When CuAu3I4 (P-43m) is calculated with HSE06 (remark: doubtful: it includes the strain energy of another functional's geometry), the enthalpy of mixing ΔH_mix from the F-43m end members CuI and AuI is 3.958 meV atom⁻¹.